Computed values

ωB97X-D3(BJ) predicts that gaseous LaEt2(NH2)⁻ (doublet, anion of: amidodiethyllanthanum) has a r(La-C) (center to ligand) of 2.548 Å, a La–N distance of 2.343 Å, an angle subtended at La by two C atoms of 111 °, a min ∠C-La-N of 103 ° and a maximum C-La-N angle of 111 °.